Computed values

formula & space group & system & theory & result \\
\hline
Hf3S4Se2 & P-3m1 & +2% biaxial strain in the (0001) plane, other dimensions held & PBE+D3(BJ) & min. optical phonon freq. at Γ (imag. as negative) 19.17 cm⁻¹ \\
YMn2Al3 & P6/mmm & - & DFT-LDA & computed band gap 0.00 eV \\
ZrPbSr2O6 & P4/mmm, tetragonal & at 3 GPa & GGA-PBEsol & cell length a 4.158 Å; unit-cell edge length c 8.267 Å; volumetric mass density 6.619 g/cm3; average nearest-neighbor distance ⟨d_NN⟩ 2.232 Å; minimum distance from O to its nearest neighbors 2.028 Å; maximum distance from O to its first-shell neighbors 2.105 Å \\
Al3InP2Sb2 & R3m, rhombohedral & - & SevenNet-0 (machine-learned potential) & E_form -0.28 eV atom⁻¹ \\
AlB2-type LuB2 & P6/mmm & - & GGA-PBE & min. optical phonon freq. at Γ (imag. as negative) 358.8 cm⁻¹ \\
Sn4S7Se & R3m, rhombohedral & - & PET-OMAD-S+D3(BJ) (machine-learned potential) & E_form -0.56 eV atom⁻¹ \\
Sc2InGaO6 & P-3m1 & -0.75% uniaxial strain along [0001] & r2SCANh & computed band gap 3.33 eV \\
ZnAl2O4 spinel & Fd-3m & +3% biaxial strain in the (001) plane & revPBE & conduction-band effective mass 0.33 m₀ \\